Calculated properties

formula  case  theory  ZPE correction to the activation energy relative to the adsorbed state [eV]  zero-point vibrational energy (ZPVE) correction to the transition state energy with respect to the isolated reactants [eV]  zero-point energy correction to the adsorption energy before reaction [eV]  zero-point correction to the reaction energy (from the separated reactants to the product) [eV]
otherwise Cl-covered Si(001)-2×1  reaction GeH3Cl(g) → GeH3* + Cl* (dissociative adsorption) at the two atoms of one dimer (bare Si and bare Si), 2.36 nm² cell  r2SCAN+rVV10  -0.02  0.01  0.03  0.04